1. BaPtCuZn in R3m: AM05 electronic density of states near the Fermi level (within about 0.2 eV) 0.427 states/eV per atom
2. Zr2V2W3 in R-3m: r2SCAN electronic density of states near the Fermi level (within about 0.2 eV) 1.090 states/eV per atom
3. CuGaAl in I4mm: PBEsol electronic density of states near the Fermi level (within about 0.2 eV) 0.338 states/eV per atom, Fermi-surface average of vF 12.04 10⁵ m/s, ħω_p (directional average) 10.46 eV, intraband plasma frequency ωp (E ∥ ab) 10.53 eV, free-carrier plasma energy in the c direction 10.33 eV, orientation-averaged ρλ product 6.137 10⁻¹⁶ Ω m²
4. ZrRhPtAu in Pmmm: r²SCAN+SOC electronic density of states near the Fermi level (within about 0.2 eV) 0.104 states/eV per atom
5. HfW5Ga2 in P-4m2: HSE06 (remark: doubtful) electronic density of states near the Fermi level (within about 0.2 eV) 0.254 states/eV per atom
6. Mo2Ru3Ag3 in Amm2: HSE06 electronic density of states near the Fermi level (within about 0.2 eV) 0.475 states/eV per atom
7. SrYAu2Zn2 in P-3m1: r2SCAN electronic density of states near the Fermi level (within about 0.2 eV) 0.615 states/eV per atom, ħω_p (directional average) 4.963 eV, intraband plasma frequency ωp (E ∥ ab) 5.744 eV, free-carrier plasma energy in the c direction 2.813 eV, orientation-averaged ρλ product 13.43 10⁻¹⁶ Ω m², ab-plane ρ × λ 10.47 10⁻¹⁶ Ω m²
8. Cu2ZnSnSe3Te in Cm, +2.4% equibiaxial strain in (001): PBEsol electronic density of states near the Fermi level (within about 0.2 eV) 0.089 states/eV per atom, E(ε) − E(0) 5.441 meV atom⁻¹, direction-averaged in-plane stress σip (positive for tension) 1.483 GPa
9. MgAl5 in P-62m: PBEsol (remark: doubtful) electronic density of states near the Fermi level (within about 0.2 eV) 0.422 states/eV per atom
10. IrRh in R-3m: PBEsol electronic density of states near the Fermi level (within about 0.2 eV) 1.129 states/eV per atom, Fermi-surface average of vF 6.139 10⁵ m/s, shear modulus (VRH average) 211.2 GPa, VRH-averaged elastic modulus E 526.3 GPa, elastic constant C11 660.1 GPa, elastic constant C12 212.3 GPa
11. AgGaSe2 in R-3m, on the lattice of AgInSe2: r2SCAN electronic density of states near the Fermi level (within about 0.2 eV) 0.223 states/eV per atom, Fermi-surface average of vF 3.787 10⁵ m/s
12. PtZn3 in P4/mmm: LDA electronic density of states near the Fermi level (within about 0.2 eV) 0.278 states/eV per atom, Fermi-surface average of vF 8.761 10⁵ m/s
13. ordered Sn0.375Ge0.25Si0.375 in P3m1: r2SCAN electronic density of states near the Fermi level (within about 0.2 eV) 0.146 states/eV per atom
14. CrGa2S4 in P-3m1, biaxially strained by +1.5% in the (0001) plane, cell otherwise fixed: rVV10 electronic density of states near the Fermi level (within about 0.2 eV) 0.557 states/eV per atom, spin polarisation in the vicinity of the Fermi level 52.23 %, maximum local spin moment 3.221 Bohr magnetons, E(ε) − E(0) 3.081 meV atom⁻¹, direction-averaged in-plane stress σip (positive for tension) 1.544 GPa
15. Nb2AlC MAX phase in P63/mmc: r2SCAN electronic density of states near the Fermi level (within about 0.2 eV) 0.377 states/eV per atom
16. TaTiW in Imma: r2SCAN electronic density of states near the Fermi level (within about 0.2 eV) 0.964 states/eV per atom, ħω_p (directional average) 3.471 eV, orientation-averaged ρλ product 11.89 10⁻¹⁶ Ω m²
17. HfSeTe in P-3m1: HSE06+D3(BJ) electronic density of states near the Fermi level (within about 0.2 eV) 0.185 states/eV per atom
18. Ba2MgAl7 in P-4m2: HSE03 (remark: doubtful) electronic density of states near the Fermi level (within about 0.2 eV) 0.246 states/eV per atom
19. ordered Ba0.5Sr0.5In in P4/mmm: r2SCAN electronic density of states near the Fermi level (within about 0.2 eV) 0.495 states/eV per atom, Fermi-surface average of vF 6.600 10⁵ m/s, ħω_p (directional average) 4.467 eV, intraband plasma frequency ωp (E ∥ ab) 5.041 eV, free-carrier plasma energy in the c direction 3.007 eV, orientation-averaged ρλ product 19.20 10⁻¹⁶ Ω m²
20. Pt3Ni2In in P4/mmm: PBEsol+SOC electronic density of states near the Fermi level (within about 0.2 eV) 1.163 states/eV per atom, maximum local spin moment 0.481 Bohr magnetons, maximum absolute m_orb over all atomic sites 0.073 Bohr magnetons
21. ZrPd2Al in Fm-3m, at the lattice parameters of ZrPd2In: r2SCAN electronic density of states near the Fermi level (within about 0.2 eV) 0.680 states/eV per atom, Fermi-surface average of vF 4.161 10⁵ m/s
22. YCuAl5 in P4/mmm: PBEsol electronic density of states near the Fermi level (within about 0.2 eV) 0.344 states/eV per atom, shear modulus (VRH average) 46.57 GPa, VRH-averaged elastic modulus E 118.2 GPa, elastic constant C11 167.0 GPa, elastic constant C12 26.20 GPa, elastic constant C13 56.46 GPa
23. V6GaSb in Pm-3: HSE06 electronic density of states near the Fermi level (within about 0.2 eV) 0.935 states/eV per atom
24. Ti2Ru3Ga in P4/mmm: PBEsol (remark: doubtful) electronic density of states near the Fermi level (within about 0.2 eV) 0.455 states/eV per atom